compound; space group; case; theory; remark; lowest formation energy of an A_B + B_A antisite defect pair [eV]
Sn2RuTe2; P21; elements: metals; r2SCAN+rVV10; -; 0.94
Ge2MoN4; P63/mmc; elements: metals; r²SCAN; -; 6.98
Ru2TaIn; Fm-3m; elements: metals; r²SCAN; -; 0.66
K2ZnHfSeS3; Cm; elements: metals; r²SCAN; -; 1.86
Y2Co3Al9; Cmcm; elements: metals; r²SCAN; -; 1.33
GaAlO2; R-3m; -; r²SCAN; -; 2.26
CrNbO4; I41md; elements: metals; r2SCAN+U; -; 0.14
LaPt; Pnma; elements: metals; r²SCAN; another defect is cheaper; 5.67
long-period superstructure ε-Cu3Sn; -; -; r²SCAN; -; 1.08
TlDyS2; R-3m; -; r2SCAN+rVV10; -; 2.96
YFe4P2; P42/mnm; elements: metals; r²SCAN; -; 4.80
half-Heusler ScAuSn; F-43m; elements: metals; r²SCAN; -; 2.98